tetragonal Pd2SrGe2 [I4/mmm, #139]; DFT-PBE; ρ 7.26 g cm⁻³; energy relative to competing phases -32 meV atom⁻¹; cohesive energy E_c 4.01 eV atom⁻¹; total density of states (TDOS) at E_F 0.57 per eV per atom
cubic FeTlCs2F6 [Fm-3m, #225]; r2SCAN+rVV10; magnetic moment per atom 0.00 μ_B/atom
orthorhombic USr7Ge8 [Cmm2, #35]; DFT-PBE; ρ 5.23 g cm⁻³; energy relative to competing phases 81 meV atom⁻¹; cohesive energy E_c 3.46 eV atom⁻¹; total density of states (TDOS) at E_F 0.57 per eV per atom
tetragonal In8CoCe2 [P4/mmm, #123]; DFT-PBE; magnetic moment per atom 0.00 μ_B/atom